1. rutile (titanium dioxide), -2% (001) biaxial strain: GGA-PBEsol static dielectric constant 230.4; vs lab value: unstrained TiO2 (rutile, P42/mnm): static permittivity = 96 (293 K, 1 kHz to 100 MHz)
2. LiZnGa₂ (space group P2/m, no. 10): r²SCAN E_f -0.13 eV atom⁻¹
3. ordered InP₀.₅As₀.₅ (space group P4̄m2, no. 115), -1% (001) biaxial strain: PET-OMAD-S (machine-learned potential) strain energy 1.300 meV atom⁻¹, average in-plane stress (tensile positive) -0.786 GPa
4. Hf2NbO6 (space group P-3m1), -1.2% uniaxial strain along [0001]: GGA-PBE computed bandgap energy 0.00 eV
5. Ba₄VMo₂O₁₂ (space group C2/m, no. 12): r²SCAN total magnetic moment per atom 0.05 μB per atom
6. Mn₂FeGe (space group Ama2, no. 40): GGA-PBE first-shell Mn bond distance (max.) 2.678 Å
7. WSiC₂ (space group Pm, no. 6), +1.5% axial strain in the [010] direction: SevenNet-l3i5 (machine-learned potential) strain energy 1.920 meV atom⁻¹, uniaxial normal stress (compression negative) 3.465 GPa
8. monoclinic GaAlO₃: DFT-LDA harmonic mean of the directional hole effective masses 4.029 m₀